First-principles data

The etch step (*CH2)(*O)2SiF + H2O(g) → (*CH2)(*O)SiF(OH) + *OH (H2O breaking the Si-O back bond; CH2 in place of one of the site's O neighbours) on α-cristobalite SiO$_2$(101) surface with 4.9 single silanols/nm² (A$_{cell}$ = 1.63 nm²) was studied in RPBE//r2SCAN+rVV10 (remark: r2SCAN+rVV10 missed its lab check on barriers; a higher saddle may lie on the way), where its activation barrier (from the adsorbed state) equals 1.87 eV, its transition-state energy (relative to the separated reactants) equals 1.53 eV and its reverse barrier equals 1.19 eV. Within ωB97M-V//r2SCAN+rVV10, the reaction Cl* + H* → HCl(g) (recombinative desorption) with one atom from each of two neighbouring top atoms that aren't dimerised (GeH-Cl and GeH-H) on H-terminated Si(001)-(2×1) except at the reaction site (in-plane supercell area 2.36 nm²) (remark: r2SCAN+rVV10 missed its lab check on barriers; a higher saddle may lie on the way; a lower path may exist; the surface rearranged as it relaxed) is found to have an activation barrier of 1.92 eV and a reverse barrier (from the adsorbed products) of 1.59 eV. The etch step (*N)2(*NH)TiF + H2O(g) → (*N)2TiF(OH)···*NH2 (H2O adding across the Ti-N back bond (to *NH); Ti in place of the reacting Si atom) on β-Si$_3$N$_4$(0001) with a mixed termination of 6.0 NH$_2$ nm⁻² and 6.0 NH nm⁻² (A$_{cell}$ = 1.50 nm²) was studied in HSE06-D3(BJ)//r2SCAN+rVV10 with a ωB97M-V cluster correction (remark: r2SCAN+rVV10 missed its lab check on barriers), where its activation barrier (from the adsorbed state) equals 0.81 eV, its transition-state energy (relative to the separated reactants) equals 0.31 eV and its reverse barrier equals 0.71 eV. The reaction AlMe3 → AlMe2* + Me* (dissociative adsorption) on bare Cu(111) (0.88 nm² cell) was studied in r2SCAN+rVV10 (remark: this method missed its lab check on barriers), where its activation barrier (from the adsorbed state) equals 0.17 eV, its transition-state energy (relative to the separated reactants) equals -0.93 eV, its reverse barrier equals 0.19 eV and its overall barrier (largest rise from any state to a later one) equals 0.17 eV. The reaction O-H* + Mo(NtBu)2(NMe2)2 → O-Mo(NtBu)2(NMe2)* + HNMe2 (Mo(NtBu)2(NMe2)2 = bis(tert-butylimido)bis(dimethylamido)molybdenum) at a full inhibitor layer of (dimethylamino)trimethylsilane (bound by SiMe3(NMe2) + H* → SiC3H9* + C2H7N; 2.7 per nm²), less one molecule per cell, on amorphous Al2O3 with 7.2 OH per nm² (1.11 nm² cell) was studied in HSE06-D3(BJ)//r2SCAN+rVV10 (remark: not checked against measurements; crowded by its periodic images; from a constrained structure, not a true saddle; one patch of a glass that a learned potential made; the slab has a lower form; the true top may be higher), where its activation barrier (from the adsorbed state) equals 0.92 eV. The reaction Si2H6(g) → Si2H5* + H* (dissociative adsorption) at the two atoms of one dimer (bare Si and bare Si) on clean Si(001)-2×1 with a single Ge atom immediately beneath the site (in-plane supercell area 2.36 nm²) was studied in RPBE//r2SCAN+rVV10 (remark: r2SCAN+rVV10 missed its lab check on barriers), where its activation barrier (from the adsorbed state) equals 0.16 eV, its transition-state energy (relative to the separated reactants) equals 0.30 eV, its reverse barrier equals 1.91 eV and its overall barrier (largest rise from any state to a later one) equals 0.30 eV. Within rev-vdW-DF2//r2SCAN+rVV10, the reaction OH* + MeSO3H → O3SMe* + H2O (surface group's replacement) on MgO(111) hydroxylated to 13.1 bridging OH per nm² (in-plane supercell area 0.91 nm²) (remark: not checked against measurements; a higher saddle may lie on the way; a lower path may exist; the saddle covers only a later part of the step; the saddle may be that of another motion) is found to have an activation barrier (from the start of the path) of 0.79 eV, a transition-state energy (relative to the separated reactants) of -0.74 eV and a reverse barrier (from an intermediate) of 0.80 eV. The reaction B2H6 → B2H5* + H* on adsorbate-free Ge(100) with p(2×2) dimer buckling (in-plane cell area 1.28 nm²) was studied in r2SCAN+rVV10 (remark: this method missed its lab check on barriers; a lower path may exist; other bonds change too), where its activation barrier (from the adsorbed state) equals 0.55 eV and its transition-state energy (relative to the separated reactants) equals 0.18 eV. Within RPBE//r2SCAN+rVV10, the reaction C2H5* → H* + C2H4(g) (β-hydride elimination; the group's β H atom goes to the Si atom that bore the alkyl) at two neighbouring atoms of a step's edge (Si-C2H5 and Si-H) on otherwise H-terminated 4H-SiC(000$\bar{1}$) with bilayer steps (in-plane supercell area 2.62 nm²) (remark: not checked against measurements) is found to have an activation barrier of 3.16 eV and a reverse barrier (from the adsorbed products) of 2.61 eV. Within rev-vdW-DF2//r2SCAN+rVV10, the reaction C3H9Si* + H2O → C3H10OSi + H* at a full inhibitor layer of chlorotrimethylsilane (bound by SiMe3Cl + H* → SiC3H9* + HCl; 2.5 per nm²) on amorphous HfO2 with 6.7 OH per nm² (1.19 nm² cell) (remark: r2SCAN+rVV10 missed its lab check on layers' densities and losses; one patch of a glass that a learned potential made) is found to have an activation barrier (from the adsorbed state) of 2.04 eV, a transition-state energy (relative to the separated reactants) of 1.18 eV, a reaction energy (from the separated reactants to the adsorbed products) of -0.26 eV, a reaction energy (from the separated reactants to the separated products) of 0.40 eV and a desorption energy of the gaseous product of 0.66 eV. The reaction NH2* + H* → NH3(g) (recombinative desorption) at two neighbouring top atoms (Ga-NH2 and Ga-H) on (0001)-oriented GaN with +1.5% in-plane lattice strain and an otherwise H-covered surface (H coverage of 3/4 monolayer, surface supercell of 1.08 nm²) was studied in r2SCAN+rVV10 (remark: this method missed its lab check on barriers), where its activation barrier equals 1.32 eV, its reverse barrier (from the adsorbed products) equals 0.49 eV and its overall barrier (largest rise from any state to a later one, desorption included) equals 2.56 eV. Within optB88-vdW//r2SCAN+rVV10, the reaction [C2H3O2]* + MoF6 → F* + [C2H3O2]MoF5* at a full inhibitor layer of acetic acid (bound by AcOH → C2H3O2* + ½ H2; 5.6 per nm²) on TiN(100) (clean surface) (in-plane cell area 1.78 nm²) (remark: not checked against measurements; from a constrained structure, not a true saddle; its electronic state is in doubt; the adsorbed precursor is ionized, so this holds only at about one per cell) is found to have an activation barrier (from the adsorbed state) of 0.83 eV.